First-principles data

formula & functional & remark & result \\
\hline
gas-phase reaction [SbF3]2 → 2 SbF3 & a collision-limit estimate on PBE0-D3(BJ) & not checked against measurements; the dimer is a loose pair & log10 of an upper bound on the high-pressure rate constant in s⁻¹ at 200 °C 12.8 \\
gas-phase reaction [In(OMe)3]2 → 2 In(OMe)3 & a collision-limit estimate on r2SCAN-D4//PBE0-D3(BJ) & not checked against measurements & log10 of an upper bound on the high-pressure rate constant in s⁻¹ at 200 °C -5.1; log10 of an upper bound on the high-pressure rate constant in s⁻¹ at 300 °C -0.9; log10 of an upper bound on the high-pressure rate constant in s⁻¹ at 400 °C 2.0 \\
gas-phase reaction FeCpCl(CO)2 → FeCp(CO)2 + Cl & a collision-limit estimate on PBE0-D3(BJ) & not checked against measurements & log10 of an upper bound on the high-pressure rate constant in s⁻¹ at 200 °C -13.6; log10 of an upper bound on the high-pressure rate constant in s⁻¹ at 300 °C -8.2; log10 of an upper bound on the high-pressure rate constant in s⁻¹ at 400 °C -4.4 \\
the gas-phase reaction Ag(OEt) → Ag + OEt & a collision-limit estimate on PBE0-D3(BJ) & not checked against measurements & log10 of an upper bound on the high-pressure rate constant in s⁻¹ at 200 °C -1.0; log10 of an upper bound on the high-pressure rate constant in s⁻¹ at 300 °C 2.0; log10 of an upper bound on the high-pressure rate constant in s⁻¹ at 400 °C 4.1 \\
the gas-phase reaction MoO2(NH2)2 → MoO2(NH2) + NH2 & a collision-limit estimate on CCSD(T)//PBE0-D3(BJ) & not checked against measurements & log10 of an upper bound on the high-pressure rate constant in s⁻¹ at 200 °C -21.5; log10 of an upper bound on the high-pressure rate constant in s⁻¹ at 300 °C -14.6; log10 of an upper bound on the high-pressure rate constant in s⁻¹ at 400 °C -9.7 \\
gas-phase reaction ZnHF → ZnH + F & a collision-limit estimate on r2SCAN-D4//PBE0-D3(BJ) & not checked against measurements & log10 of an upper bound on the high-pressure rate constant in s⁻¹ at 200 °C -41.9; log10 of an upper bound on the high-pressure rate constant in s⁻¹ at 300 °C -31.7; log10 of an upper bound on the high-pressure rate constant in s⁻¹ at 400 °C -24.5 \\
the gas-phase reaction SbH2(SH) → SbH2 + SH & a collision-limit estimate on PBE0-D3(BJ) & not checked against measurements & log10 of an upper bound on the high-pressure rate constant in s⁻¹ at 200 °C -10.6; log10 of an upper bound on the high-pressure rate constant in s⁻¹ at 300 °C -5.8; log10 of an upper bound on the high-pressure rate constant in s⁻¹ at 400 °C -2.5 \\
gas-phase reaction [CuF]2 → 2 CuF & a collision-limit estimate on CCSD(T)//PBE0-D3(BJ) & not checked against measurements; a large T1 diagnostic & log10 of an upper bound on the high-pressure rate constant in s⁻¹ at 200 °C -5.6; log10 of an upper bound on the high-pressure rate constant in s⁻¹ at 300 °C -1.8; log10 of an upper bound on the high-pressure rate constant in s⁻¹ at 400 °C 0.8 \\
gas-phase reaction Rh(allyl)(C2H4)2 → Rh(allyl)(C2H4) + C2H4 & a collision-limit estimate on ωB97M(2)//PBE0-D3(BJ) & not checked against measurements & log10 of an upper bound on the high-pressure rate constant in s⁻¹ at 200 °C 3.5; log10 of an upper bound on the high-pressure rate constant in s⁻¹ at 300 °C 6.1; log10 of an upper bound on the high-pressure rate constant in s⁻¹ at 400 °C 7.9 \\
the gas-phase reaction [Ta(OEt)5]2 → 2 Ta(OEt)5 & a collision-limit estimate on ωB97M(2)//PBE0-D3(BJ) & not checked against measurements & log10 of an upper bound on the high-pressure rate constant in s⁻¹ at 200 °C 2.3; log10 of an upper bound on the high-pressure rate constant in s⁻¹ at 300 °C 5.7; log10 of an upper bound on the high-pressure rate constant in s⁻¹ at 400 °C 8.0 \\
gas-phase reaction In(NH2)(NMe2)2 → In(NMe2)2 + NH2 & a collision-limit estimate on r2SCAN-D4//PBE0-D3(BJ) & not checked against measurements & log10 of an upper bound on the high-pressure rate constant in s⁻¹ at 200 °C -10.1; log10 of an upper bound on the high-pressure rate constant in s⁻¹ at 300 °C -5.2; log10 of an upper bound on the high-pressure rate constant in s⁻¹ at 400 °C -1.8 \\
gas-phase reaction Mo(CO)5(SMe2) → Mo(CO)4(SMe2) + CO & a collision-limit estimate on PBE0-D3(BJ) & not checked against measurements & log10 of an upper bound on the high-pressure rate constant in s⁻¹ at 200 °C 0.4; log10 of an upper bound on the high-pressure rate constant in s⁻¹ at 300 °C 3.5; log10 of an upper bound on the high-pressure rate constant in s⁻¹ at 400 °C 5.7 \\
gas-phase reaction SiMe(OMe)3 → SiMe(OMe)2 + OMe & a collision-limit estimate on ωB97M(2)//PBE0-D3(BJ) & not checked against measurements & log10 of an upper bound on the high-pressure rate constant in s⁻¹ at 200 °C -37.5; log10 of an upper bound on the high-pressure rate constant in s⁻¹ at 300 °C -27.6; log10 of an upper bound on the high-pressure rate constant in s⁻¹ at 400 °C -20.6 \\
gas-phase reaction As(nPr)3 → As(nPr)2 + nPr & a collision-limit estimate on ωB97M-V//PBE0-D3(BJ) & not checked against measurements & log10 of an upper bound on the high-pressure rate constant in s⁻¹ at 200 °C -8.2; log10 of an upper bound on the high-pressure rate constant in s⁻¹ at 300 °C -3.1; log10 of an upper bound on the high-pressure rate constant in s⁻¹ at 400 °C 0.5 \\
the gas-phase reaction GeCl3(OPh) → GeCl3 + OPh & a collision-limit estimate on PBE0-D3(BJ) & not checked against measurements & log10 of an upper bound on the high-pressure rate constant in s⁻¹ at 200 °C -9.3; log10 of an upper bound on the high-pressure rate constant in s⁻¹ at 300 °C -4.2; log10 of an upper bound on the high-pressure rate constant in s⁻¹ at 400 °C -0.6 \\
the gas-phase reaction ZnMe(CH2tBu) → ZnMe + CH2tBu & a collision-limit estimate on PBE0-D3(BJ) & not checked against measurements & log10 of an upper bound on the high-pressure rate constant in s⁻¹ at 200 °C -12.0; log10 of an upper bound on the high-pressure rate constant in s⁻¹ at 300 °C -6.6; log10 of an upper bound on the high-pressure rate constant in s⁻¹ at 400 °C -2.7 \\